First-principles data

[rev-vdW-DF2] substitutional Ta on the Mo site with an adjacent H adatom in freestanding single-layer 2H-MoTe2 (remark: the same atoms are lower as another defect; such values missed their lab check): acceptor ionization energy (0/−1) = 1.39 eV, (0/−1) defect level below the bottom of the conduction band = -0.29 eV, ε(0/-1) vs. vacuum = -3.69 eV
[r2SCAN meta-GGA] amorphous Ga-Zn oxide (Ga:Zn = 1:5), Zn atom (bonded to 4 O; to 5 O without the defect; 3.99 Å from the defect) at an O vacancy (charge +2; the missing O was bonded to 4 Zn; nearest metals Zn at 1.9 Å, Zn at 2.4 Å, Zn at 2.7 Å, Zn at 2.8 Å and Ga at 3.1 Å) (remark: not checked against measurements; a learned potential made the glass; includes a lasting rearrangement of the glass; without the cell's charged background, about 0.2 eV higher per unit of positive charge; with the core hole its sign may differ): Zn 1s binding energy shift without final-state effects, relative to the Zn average in the defect-free film = 0.31 eV, defect-induced initial-state shift in the Zn 1s binding energy of the same atom = 0.44 eV
[r²SCAN+rVV10] Pt_2 cluster on Si(111):H with each top-layer Si atom bonded to one H, lowest form found, including any reaction with the surface (remark: this method missed its lab check; it reacts with the surface, and a lower structure may well be missing): E_b/n relative to isolated adatoms (positive = attractive) = 0.30 eV, per-atom energy with the bulk metal as zero = 1.17 eV, cluster binding energy per atom with respect to atoms in vacuum (> 0 if bound) = 4.94 eV
[r²SCAN + a Boltzmann size-effect model] Cu2HfIn (space group #225), averaged over orientations, single crystal with fully diffuse surfaces (remark: not checked against measurements; its bulk resistivity comes from a calculation that missed its lab check): resistivity of a 5 nm wide square wire at 295 K = 37.9 μΩ-cm, resistivity of a 10 nm wide square wire at 295 K = 25.0 μΩ-cm, resistivity of a 20 nm wide square wire at 295 K = 18.5 μΩ-cm, resistivity of a 50 nm wide square wire at 295 K = 14.9 μΩ-cm
[transition-state theory on r²SCAN+rVV10] clean TiSi2(001) with the C54 structure, reaction Si-[C3H9Si]* + Hf(NMe2)4 → Si-Hf(NMe2)3* + [C3H9Si]NMe2* (Hf(NMe2)4 = tetrakis(dimethylamido)hafnium) at a full inhibitor layer of (dimethylamino)trimethylsilane (bound by SiMe3(NMe2) → SiC3H9* + C2H6N*; 1.3 per nm²), 1.57 nm² cell, gas at 10 Pa (remark: not checked against measurements; other bonds change too; the slab has a lower form; with estimated vibrations): base-10 logarithm of the Arrhenius A factor for reaction from the adsorbed precursor state in s⁻¹ at 250 °C = 8.1, log10(k/s⁻¹) from the adsorbed state at 250 °C = -10.2
[r²SCAN+rVV10] hydrogenated amorphous silicon carbon nitride (SiCN:H) with 39 at.% H (model composition Si36N22C28H54), reaction Si-H + NH3 → Si-NH2 + H2 of one molecule with one Si-H bond, at one 1.5 Å bond picked for a low transition state, with the attacked Si bonded to 2 H, 1 N and 1 C, and the leaving H to 1 Si, before the molecule comes (remark: the glass is a bond-switching model): net Bader charge of the silicon atom under attack = 2.79 e, partial charge (Bader) on the leaving H = -0.68 e
[r²SCAN+rVV10] bare W(110) surface, reaction [C2H5S]* + HfCl4 → Cl* + [C2H5S]HfCl3 at a full inhibitor layer of diethyl disulfide (bound by Et2S2 → 2 C2H5S*; 2.7 per nm²), 1.48 nm² cell (remark: not checked against measurements; from a constrained structure, not a true saddle): apparent barrier (transition state vs. separated reactants) = 0.15 eV, transition-state energy relative to the adsorbed state = 0.60 eV
[rev-vdW-DF2] surface-bound NO on the mixed Al/Ni-terminated (110) plane of NiAl, 0.94 nm² cell (remark: not checked against measurements; the surface itself rearranges): E_ads per adsorbate at 8.5 nm⁻² (average, negative = bound) = -1.70 eV
[r2SCAN meta-GGA] amorphous InGaZnO_x (In/Ga/Zn molar ratio 5/1/3), In atom (with a share of the trapped electrons; neighbours O at 2.15, 2.19, 2.23 and 2.34 Å; nearest metal Zn at 2.61 Å; 3.88 Å from the defect) at interstitial H (charge -1; as a hydroxyl; nearest metals Zn at 2.3 Å, Zn at 2.6 Å, Zn at 2.6 Å, In at 2.7 Å and Ga at 3.0 Å) (remark: such values missed their lab check, which had only other elements; a learned potential made the glass; it may ionize in a larger cell; metals trap two of the electrons, and in HSE06 such forms are almost never as stable as charge +1): quadrupole coupling constant C_Q of ¹¹⁵In = -185 MHz, electric-field-gradient (EFG) asymmetry η = 0.19
[PBEsol ΔSCF on r²SCAN geometries] amorphous HfO2 layer between (001)-oriented TaN electrodes with an additional 4.8 oxygen atoms per square nanometre, O atom (bonded to 1 Ta at 1.88 Å and 1 Hf at 2.04 Å with an angle of 109°; 1.8 Å into the amorphous HfO2 from the electrode's outer plane) in a stack (remark: atoms' shifts narrowly missed their lab check; one small model of the interface; the stack has a lower, rebuilt form; the shift's zero is unsure by a few tenths of an eV): core-level shift (CLS) of O 1s from its mean binding energy in amorphous HfO2 between 3 and 5.5 Å from the metal = -1.03 eV, initial-state O 1s binding-energy shift, referenced to the average in the a-HfO2 at 3–5.5 Å from the metal = -0.47 eV, final-state (relaxation) component of the O 1s chemical shift referenced to the mean peak position in amorphous HfO2 at 3 to 5.5 Å from the metal = -0.56 eV
[r²SCAN (VASP)] AlP (space group F-43m), C on Al's site at the intrinsic stacking fault on (111), charge +1 (remark: not checked against measurements; uncertain by about 0.005 eV from the potential step across the fault): dopant segregation energy at the site closest to the fault plane, taken from the side of the polar fault with the lower dopant energy, negative values meaning segregation is favored = 0.052 eV, dopant segregation energy at the most favorable site near the fault, taken from the side of the polar fault with the lower dopant energy, negative values meaning segregation is favored = -0.021 eV
[r2SCAN meta-GGA] amorphous InGaZnO_x (In/Ga/Zn molar ratio 1/1/2), Zn atom (neighbours O at 1.94, 1.97, 1.98 and 2.07 Å; nearest metal Zn at 2.77 Å; 4.98 Å from the defect) at an O vacancy (charge +1; the missing O was bonded to 1 Ga and 2 Zn; nearest metals Ga at 1.9 Å, Zn at 2.1 Å, Zn at 2.5 Å, Zn at 3.2 Å and Ga at 3.3 Å) (remark: not checked against measurements; a learned potential made the glass; the isotropic part lacks core polarization; this form is never the stable one in HSE06): isotropic HFCC of ⁶⁷Zn = 8.7 MHz, ⁶⁷Zn HFC tensor principal value of least magnitude = 7.5 MHz, zinc-67 principal hyperfine parameter A of intermediate magnitude = 8.6 MHz, ⁶⁷Zn hyperfine coupling A_zz (largest-magnitude principal value) = 10.1 MHz
[HSE06 ΔSCF] La-doped HfO2/SiO2/Si(001), O atom (bonded to 1 Si at 1.61 Å and 2 Hf at 2.10 to 2.55 Å; 1.0 Å into the amorphous HfO2 from the SiO2/HfO2 interface nearest the channel's upper face) in a stack (remark: atoms' shifts narrowly missed their lab check; one small model of the interface; includes this model's interface dipole): O 1s photoelectron peak shift in binding energy, zeroed at the mean line within the amorphous SiO2 film on the channel's upper side = -1.06 eV
[HSE06 hybrid DFT] baddeleyite-type HfO2, point defect Mn_Hf, charge -1, spin 2, about C1 symmetry, nucleus: O with 3 Hf at 2.08 to 2.18 Å and 1 Mn at 2.26 Å, 2.26 Å from the atom with the most spin: p contribution to the site's PAW-sphere spin magnetisation = 0.029 electrons
[DD-PBE0] intact O2 molecule in the interstitial space of amorphous In–Ga–Zn oxide (In/Ga/Zn = 2/1/1), at a site beside a void where it rests at charge 0 as a triplet O2 molecule, with O bonded to In at 2.54 Å, In at 2.57 Å, and O bonded to no metal (remark: a learned potential made the glass; not checked against measurements, and a related check on crystals missed; one site in one model; includes a lasting rearrangement of the glass): U_eff = 0.20 eV
[optB86b-vdW] antiparallel two-layer stack with ZrS2 below, PtSe2 above and atomic planes ordered AbC AcB from the bottom up, sites lettered from the bottom, anions in capitals, strained to a common lattice (remark: not checked against measurements; sensitive to the choice of valence shells): interlayer spacing d (between the facing atomic planes) = 2.990 Å
[r²SCAN+rVV10] clean (0001) facet of α-phase Al2O3, reaction MoF6 → MoF5* + F* (dissociative adsorption), 1.37 nm² cell (remark: this method missed its lab check on barriers; a barrierless path may exist; a lower path may exist; the path was followed in a higher electronic state; the saddle covers only part of the step; the saddle may be that of another motion): apparent activation energy (TS relative to the separated reactants) = -0.68 eV
[LAK ΔSCF on r²SCAN geometries] amorphous In-Ga-Zn oxide (In:Ga:Zn = 2:2:1), O atom (neighbours Ga at 1.80 Å (which has 4 O), Zn at 2.06 Å (5 O), In at 2.09 Å (6 O)), defect-free, quenched sample 4 (remark: not checked against measurements; a learned potential made the glass): O 1s binding energy relative to the average for oxygen in the defect-free film = -0.72 eV
[ωB97M-V/SMD//B3LYP-D4] the second transition state in the aqueous cleavage of the Si-N bond of Si(NH2)3-NHSiF3 (a cluster model of silicon nitride) by OH⁻, 3 further explicit waters, etchant at 1 mol/L, associative path; at this point: Si-N breaks: Si-N Wiberg bond order (bond to the leaving group) = 0.18, charge of the central Si in Knizia's intrinsic atomic orbital scheme = 1.76 e, leaving-nitrogen IAO charge = -1.24 e
[PBEsol at r²SCAN's lattice] zinc-blende SiGe (space group #216), B_Si–V_Si, an ordered alloy, charge -1, Cs symmetry, local vibrational mode: the 3rd highest of 3, mainly a stretch of Ge-B (remark: another spin is lower in r2SCAN): harmonic frequency calculated in the 64-atom host supercell with one k-point = 495 cm^-1
[CCSD(T)//ωB97X-D3(BJ)] the gas-phase protolysis SiH2Cl2 + HI → SiHCl2I + H2 (remark: the same calculation in ωB97M-V missed its lab check on activation energies; its basis overbinds saddles with such heavy atoms, so the barrier is probably too low): enthalpy of activation at 298 K (singlet pathway, from separated reactants) = 165.3 kJ mol⁻¹
[CCSD(T)//PBE0-D3(BJ)] gas-phase reaction CH3C(CH3)NH → CH3C(CH3)N + H (remark: not checked against measurements): enthalpy of reaction at 298 K = 376.6 kJ mol⁻¹
[rev-vdW-DF2] elementary step Mo(cyclo[CCHCHCHCHCH])(C6H6)* → Mo(C6H6)* + cyclo[CCHCHCHCHCH]* over Mo3Si(110) with Si termination (remark: this method missed its lab check): transition-state energy relative to the adsorbed reactant = 0.44 eV
[HSE06 hybrid DFT] HfZrO4 (space group #7), point defect Mg_Hf, net spin 0 μB at charge 0 and 1 μB at charge -1 (remark: the same atoms are lower as another defect; one charge is never the lowest (negative U); one vibration describes it poorly; the host also self-traps holes; from an extrapolated curve; such barriers missed their lab check, and real ones can be far lower): ΔE_b for h⁺ capture (Marcus), initial charge state -1 = 0.25 eV
[harmonic transition-state theory on rev-vdW-DF2] elementary step CH2CHCH* + * → CHCHCH* + H* on tetragonal WSi2(112) with Si termination (remark: this method missed its lab check on barriers): log10(k_f/s⁻¹) at 200 °C = -1.5, log10(k_f/s⁻¹) at 300 °C = 1.1, log10(k_f/s⁻¹) at 400 °C = 2.9, log10 k_b (s⁻¹ per site, unit coverages) at 300 °C = 1.4
[DFT (PBEsol)] vacancy-compensated La-doped Pca2₁ ZrO2 (La on 12.5% of cation sites, vacancies on 3.12% of O sites) with the dopants filling adjacent cation planes normal to b in turn, stress-free, Zr28La4O62 cell, single domain, axis 1 the long one and 3 along the polarization as counted from fluorite (remark: not checked against measurements; linear only in small strains): d31 piezoelectric coefficient = 1.5 pm/V, d32 piezoelectric coefficient = -4.1 pm/V, d15 piezoelectric coefficient = -6.0 pm/V, d24 piezoelectric coefficient = 7.8 pm/V
[r²SCAN+rVV10] one Cu atom on substrate-free graphene with a hexagonal six-atom vacancy whose 6 undercoordinated edge atoms are exchanged for O, where it lands (remark: this method missed its lab check): atom-to-midplane distance of the sheet = 2.06 Å
[r²SCAN + Boltzmann transport with a constant mean free path] LiYGa4 (space group #187), r2SCAN structure (remark: this method missed its lab check; the mean Hall coefficient's sign depends on the scattering that is assumed; the bands' parts of the mean Hall coefficient nearly cancel, so unequal scattering could change even its sign): ordinary low-field Hall coefficient R_H for B ∥ a at 295 K (negative for electrons) = -42.7 ×10⁻¹⁰ m³/C, R_H (ordinary, B → 0, B ∥ c, T = 295 K, negative if electron-like) = 8.42 ×10⁻¹⁰ m³/C, ordinary Hall coefficient R_0 in the weak-field limit at 295 K, averaged over directions (negative for electron-like carriers) = -25.7 ×10⁻¹⁰ m³/C
[PBE0-D3(BJ)//ωB97X-D3(BJ)] gas-phase dissociative ionization e⁻ + B(O)Me → BMe + O⁺ + 2 e⁻ (remark: not checked against measurements): thermochemical threshold E_th(0 K) = 23.10 eV
[LAK] Al on Mo's site in a stack of monoclinic HfO2(010) between Mo(110) electrodes with 5.6 more O per nm², in the electrode's outer plane at interface 1, at a site bonded to 9 Mo + 2 O, 9.4×10¹³ per cm² (remark: one site in one model): Bader charge on Al = 1.60 e
[PBEsol ΔSCF on r²SCAN+rVV10 geometries] bare NiSi(010), in the setting Pnma, whose b is the shortest axis, surface Ni atom (bonded to 6 Si, and to Ti of the adsorbate; 1.2 Å below the adsorbate-free surface's top heavy atom; one of 2 alike) beside reacted TiCl4 (split into Cl3Ti (on Ni and Si) and Cl (on Si)), coverage 0.89 per nm² (remark: its lab check passed, but had no case like this; the thin slab distorts; the surface is metastable, as it has a lower form; its calibration, in a metal, may not carry over; other products may be lower): Ni 2p3/2 core-electron binding energy (CEBE) from E_F on a scale anchored to one measured line = 853.18 eV
[r²SCAN+rVV10] rock salt ZnO with Mg on 58.3% of the cation sites, stress-free, one quasi-random Mg28Zn20O48 cell (remark: this method missed its lab check): energy referenced to the wurtzite polymorph = -89.2 meV per formula unit